At the HSE06 hybrid DFT level, Ge4I5Br3 in Cm (remark: doubtful: it includes the strain energy of another functional's geometry) shows an energy of mixing from GeI2 and GeBr2 in the P-3m1 structure of 2.884 meV/atom.